Calculated properties

DFT-PBEsol run on ZrTiTe4, freestanding sheet, ε_biax = -1.2% in plane finished: mean nearest-neighbour distance = 2.780 Å, thickness between the outermost atoms = 3.658 Å, minimum first-shell coordination distance d_min of Zr = 2.849 Å, distance from Zr to its farthest first-shell neighbor = 2.859 Å
DFT-PBEsol run on MgZnO2 [No. 156], biaxially strained by +3% in the (0001) plane, cell otherwise fixed finished: mean nearest-neighbour distance = 2.014 Å, minimum first-shell coordination distance d_min of Zn = 2.009 Å, distance from Zn to its farthest first-shell neighbor = 2.026 Å
DFT-PBEsol run on nickel monoselenide, freestanding sheet, ε_biax = +1% in plane finished: mean nearest-neighbour distance = 2.309 Å, thickness between the outermost atoms = 2.574 Å, minimum first-shell coordination distance d_min of Ni = 2.309 Å, distance from Ni to its farthest first-shell neighbor = 2.711 Å
r²SCAN+rVV10 run on hexagonal Ge2Sb2Te5 [P-3m1], on the lattice of Ge2Bi2Te5 finished: mean nearest-neighbour distance = 3.001 Å, average nearest-neighbor distance at the 6-coordinate Sb site = 3.104 Å